[HSE06 on r²SCAN+rVV10 geometries] rutile TiO2 with 1 Gd for Ti and 1 F for O in 16 formula units, lowest arrangement found, stress-free, space group Cm (remark: not checked against measurements; the rutile cell can't hold a distortion that may lower it; 4f levels left out): computed Eg = 3.49 eV
[PBEsol] perovskite (BaTiO3)_8 containing 6 Ba-site Sr and 6 Ti-site Hf, one quasi-random supercell, relaxed to zero stress, SG Cc (remark: not checked against measurements): computed Eg = 2.99 eV
[HSE06 on r²SCAN+rVV10 geometries] Si/Ce co-substituted HfO2 (monoclinic, P21/c) with cation fractions of 3.12% and 3.12%, respectively, zero external stress, random alloy modelled by one Hf30SiCeO64 SQS (remark: not checked against measurements): computed Eg (counting any defect levels) = 4.10 eV
[HSE06 on r²SCAN+rVV10 geometries] Ca+Ge co-substituted AlN in the zinc blende structure (cation site fractions: Ca 4.17%, Ge 4.17%), zero external stress, random alloy modelled by one Al44Ca2Ge2N48 SQS (remark: this method missed its lab check): computed Eg (counting any defect levels) = 3.29 eV
[r2SCAN] aluminum-doped ZrO2 in the polar Pca2_1 phase, Al on 12.5% of cation sites with compensating V_O on 3.12% of O sites, (111) thin film under 0% biaxial strain, one quasirandom Zr28Al4O62 supercell (remark: not checked against measurements; the polar phase is strongly distorted): computed Eg (counting any defect levels) = 4.26 eV
[HSE06 on r²SCAN+rVV10 geometries] polar orthorhombic ZrO2 with Ce substituting for 12.5% of the cations, (001) film, +2% biaxial strain, Zr28Ce4O64 SQS cell, homogeneous polarization switching with polar and spacer layers interchanged: computed Eg (at the transition state) = 3.88 eV
[r2SCAN] polar orthorhombic (Pca21) Hf0.5Zr0.5O2 with Al on 6.25% of the cation sites and P on 6.25% of the cation sites, stress-free, one quasi-random Hf14Zr14Al2P2O64 cell (remark: not checked against measurements): computed Eg (counting any defect levels) = 4.27 eV
[LDA] bilayer of SnSSe (Se-Sn-S from the bottom) on SnSSe (S-Sn-Se from the bottom) in AbC AbC stacking, site letters run upward through the stack, cations lowercase and anions uppercase (remark: not checked against measurements): computed Eg = 0.73 eV